DFT results

With r2SCAN+rVV10, we obtain for oxygen vacancy (V_O) close to the interface between amorphous HfO₂ and amorphous InGa₃Zn₂O₈ (2.6 Å into the amorphous InGa3Zn2O8 from interface 2, total charge 0, reaction: the O vacancy + H2 → 2 H on its cations) (remark: one path at one site in one model; the H2 is bound to the site; not checked against measurements) an energy of the initial state relative to the neutral site alone and H2 in the gas of 0.87 eV, an energy of the transition state relative to the neutral site alone and H2 in the gas of 1.26 eV and an energy of the final state relative to the neutral site alone and H2 in the gas of 0.09 eV.
Calculations on alpha-vanadia with r2SCAN+rVV10//rev-vdW-DF2 (remark: has imaginary modes; on a k-mesh that can miss the band edges) yield a calculated band gap of 2.12 eV. As measured, V2O5 (Pmmn) has a band gap of 2.23 eV.
With ωB97M-V//ωB97X-D3(BJ), we obtain for the gas-phase dissociation ZrCp(NH2)⁻ → ZrCp⁻ + NH2 (remark: not checked against measurements; a ground state's spin is unsure; spin-contaminated) a dissociation energy at 0 K of 4.17 eV.
With HISS, we obtain for the nitrogen-on-oxygen substitutional defect in InGaZnO₄ (amorphous, 3 K/ps cooling) (at an O site originally bonded to Zn at 1.96 Å, Ga at 2.02 Å, In at 2.19 Å, In at 2.26 Å, Fermi level at the conduction band minimum, against ½N2 and ½O2) (remark: a learned potential made the glass; not checked against measurements, and a related check on crystals missed; a single hole may be bound too weakly; one site in one model) a formation energy (charge 0) of 4.99 eV.
With DFT (LDA), we obtain for wurtzite-type GaN with magnesium substituted on 25% and niobium on 12.5% of the cation sites (stress-free, one quasi-random Ga30Mg12Nb6N48 cell) (remark: not checked against measurements) a lattice constant a of 3.235 Å and a lattice constant c of 5.174 Å.
Calculations on a freestanding (011)-oriented Hf₀.₅Zr₀.₅O₂ thin film 8 cation layers thick, cut from the ferroelectric orthorhombic Pca2_1 phase (polar axis c, Hf and Zr in alternate planes, at +3% biaxial strain, with 1 × (OH⁻ added on the positive face and H⁺ added on the negative face) per 40 Å² cell) with r2SCAN+rVV10 (remark: not checked against measurements) yield a mean cation Bader charge in cation layer 1 (counted from the polarization's positive face) of 2.62 e, a mean cation Bader charge in cation layer 2 (counted from the polarization's positive face) of 2.65 e, a mean cation Bader charge in cation layer 3 (counted from the polarization's positive face) of 2.66 e, a mean cation Bader charge in cation layer 4 (counted from the polarization's positive face) of 2.67 e, a mean cation Bader charge in cation layer 5 (counted from the polarization's positive face) of 2.67 e and a mean cation Bader charge in cation layer 6 (counted from the polarization's positive face) of 2.66 e.
Calculations on a 3-atom Ag cluster on Si(111), with one H on each top Si atom (lowest form found, unreacted with the surface) with DFT-PBEsol (remark: the same calculation in r2SCAN+rVV10 missed its lab check) yield a binding energy per atom against isolated adatoms (positive if bound) of 0.65 eV, an energy to detach one atom as an isolated adatom of 1.04 eV, an energy per atom relative to the bulk metal of 1.51 eV and a binding energy per atom against free atoms (positive if bound) of 1.58 eV.
Calculations on the reaction SiHCl(g) → SiHCl* (addition to dangling bonds; one Si atom bonds to the bare site) at a bare Si atom on otherwise H-covered 4H-SiC(11-20) (a neighbouring C bears H, 1.07 nm² cell) with RPBE//r2SCAN+rVV10 (remark: not checked against measurements) yield a reaction energy (from the separated reactants to the product) of -1.56 eV.
Calculations on a free-standing (010) film of 6 cation layers cut from polar orthorhombic (Pmn21) HfO2 (indexed on a 3.4 × 5.1 × 3.8 Å cell, bare) with r2SCAN+rVV10 (remark: not checked against measurements) yield a spacing between cation layers 1 and 2 (counted from the surface, mean of both faces) of 2.461 Å, a spacing between cation layers 2 and 3 (counted from the surface, mean of both faces) of 2.704 Å and a spacing between cation layers 3 and 4 (counted from the surface, mean of both faces) of 2.445 Å.
With RPBE//rev-vdW-DF2, we obtain for C₂H₅(a) → CH₃(a) + CH₂(a) at the Si-terminated WSi₂(112) surface, tetragonal polymorph an activation barrier from the adsorbed reactant of 2.69 eV.
With PBEsol ΔSCF on r2SCAN+rVV10 geometries, we obtain for a surface Al atom (bonded to 3 F and 3 O; 0.8 Å below the surface's top heavy atom; one of 14 alike) of fluorine-terminated alpha-Al₂O₃(0001) with 15.3 bridging fluorine atoms per square nanometer (remark: its lab check passed, but had no case like this; its calibration, in a metal, may not carry over) a core-level Al 2p3/2 binding energy (from the vacuum level, calibrated to one measured line) of 81.41 eV.
With rev-vdW-DF2, we obtain for bond scission in CH₃CH* yielding CH₂CH* + H* on hexagonal MoSi₂(101̄1) terminated by Si atoms (remark: not checked against measurements) a reaction energy (each species adsorbed separately) of 0.07 eV.
With BEEF-vdW on rescaled rev-vdW-DF2 geometries, we obtain for substitutional Br at a site 2.2 Å below the Rh(111) surface (remark: the same calculation in rev-vdW-DF2 missed its lab check on pure metals) a substitution energy (Br taken from gaseous HBr minus ½ H2, Rh returned to solid Rh) of 3.08 eV and a segregation energy (from the like site 4.3 Å deep, negative if this site is favored) of -0.13 eV.
With r2SCAN with HSE06 band edges + a polaron self-interaction correction, we obtain for a Ba-for-Mg substitution (Ba_Mg) in magnesia (remark: such peaks were too low in GaN) an emission peak if radiative (electron capture at charge +1) of 4.26 eV.
With PBE0-D3(BJ), we obtain for the gas-phase reaction AsCl → As + Cl a bond dissociation enthalpy at 298 K of 315.2 kJ/mol and a reaction entropy at 298 K and 1 bar of 91 J/(mol K).
Calculations on gaseous RuF2 (name: ruthenium difluoride) with binary-encounter-Bethe (BEB) theory on Hartree-Fock orbitals with an ωB97M-V threshold (remark: not checked against measurements; Hartree-Fock's electronic state may differ from DFT's) yield a peak total electron-impact ionization cross section of 6.28 Å² and an electron energy at the peak of the ionization cross section of 108 eV.
Calculations on a Ge-for-P substitution (Ge_P) in indium(III) phosphide (in its lowest form at each charge) with DD-r2SCAN yield a transition level above valence band (0/-1) of 0.29 eV, a pressure coefficient of the transition level's height above the valence band (0/-1) of -4 meV/GPa and a pressure coefficient of the transition level's depth below the conduction band (0/-1) of 92 meV/GPa. In experiments on InP (F-43m), the defect level above the valence band is 210 meV, or 0.21 eV (for Ge, acceptor, P site).
Calculations on a C atom (bonded to 2 H and C, and to Ir of the surface) of intact adsorbed AlEt3 on clean (111) surface of iridium (coverage 0.98 per nm²) with r2SCAN ΔSCF on r2SCAN+rVV10 geometries (remark: not checked against measurements; partly dissociated, with a bond stretched by over 18%) yield a core-level C 1s binding-energy shift (relative to C bonded to 2 H, C and Al in gaseous AlEt3, after adding the adsorbate-free surface's work function) of 0.10 eV, an initial-state part of the C 1s shift (relative to C bonded to 2 H, C and Al in gaseous AlEt3, after adding the adsorbate-free surface's work function) of 2.94 eV and a final-state (screening) part of the C 1s shift (relative to C bonded to 2 H, C and Al in gaseous AlEt3, after adding the adsorbate-free surface's work function) of -2.84 eV.
Calculations on (Mg, Ti)-codoped AlN in the rocksalt structure (16.7% and 16.7% of cation sites, respectively) (stress-free, one quasi-random Al32Mg8Ti8N48 cell) with r2SCAN+rVV10 yield a mean Bader charge of Al of 2.54 e, a mean Bader charge of Ti of 2.10 e, a mean Bader charge of Mg of 1.71 e and a mean Bader charge of N of -2.33 e.
Calculations on the reaction O-Ru(EtCp)* + N2H4 → O-Ru(NHNH2)* + EtCpH (co-reactant's ligand exchange; following O-H* + Ru(EtCp)(dmpd) → O-Ru(EtCp)* + Hdmpd; the grafted Ru is bonded to one O and one OH of the surface; dmpd = 2,4-dimethylpentadienyl) on α-cristobalite SiO₂(101) surface with a single-silanol density of 4.9 nm⁻² (1.63 nm² cell) with HSE06-D3(BJ)//r2SCAN+rVV10 (remark: not checked against measurements; the reference surface relaxed to a lower form) yield an adsorption energy before reaction (negative if bound) of -1.44 eV, a reaction energy (from the separated reactants to the separated products) of 2.31 eV, a reaction energy (from the separated reactants to the separated products, at the best site found) of 1.93 eV, a reaction energy (from the separated reactants to the adsorbed products, before desorption) of -0.06 eV and a desorption energy of the gaseous product of 2.37 eV.
Calculations on the bond-breaking step that turns adsorbed CHNH into adsorbed HCN plus hydrogen adatom on Al/Rh-terminated RhAl(110) with rev-vdW-DF2 (remark: further bonds break past the saddle) yield a N-H distance in the transition state (breaking bond) of 1.63 Å, a magnitude of the transition state's imaginary frequency (rigid slab) of 455 cm-1, a net Bader charge on the adsorbate in the transition state of -0.51 e and a zero-point correction to the forward barrier of -0.26 eV.
Calculations on CH₃CH(CH₃)NCHCHNH/NiSi(111) with mixed Ni/Si termination with r2SCAN+rVV10//rev-vdW-DF2 (remark: the same calculation in rev-vdW-DF2 missed its lab check; the surface itself rearranges) yield an adsorption energy (negative if bound) of -4.14 eV and a formation energy (against CH4(g), NH3(g) and H2(g)) of 3.24 eV.
With PBE0-D3(BJ)//ωB97X-D3(BJ), we obtain for the gas-phase dissociative electron attachment e⁻ + Ta(NtBu)(NEtMe)2 → Ta(NEtMe)2 + NtBu⁻ (remark: not checked against measurements) a thermochemical threshold energy at 0 K of 5.65 eV.
Calculations on the reaction Al(iPr-amd)Cl2* → AlCl2* + iPr-amd* on Al-terminated θ-CuAl2(001) (iPr-amd: N,N'-diisopropylacetamidinate) with optB88-vdW//rev-vdW-DF2 (remark: this method puts whole depositions too far uphill) yield a reaction energy (each species adsorbed separately) of -0.21 eV.